DFT results

Formula	Symmetry	Case	Method	Calculated Eg^dir [eV]
sodium copper oxide Na5CuO4	C2/m	-	HSE06	2.489
HfZr2TiO8	Cmm2	-	B3PW91	4.603
yttrium gallium vanadium oxide YGaV2O8	I-4	in the unit cell of YScV2O8	HSEsol	3.176
cadmium strontium sulfide Cd2SrS3	Immm	-	HSE06	2.239
Mg2Sn2Se3Te	Cm	-	HSE06	1.111
cadmium zinc oxide CdZn5O6	Pmm2	-	HSE06	2.000
Ga5SbAs4	I-4m2	-	evGW@r2SCAN	1.259
magnesium zinc telluride MgZn5Te6	P3m1	-	DD-r2SCANH	2.595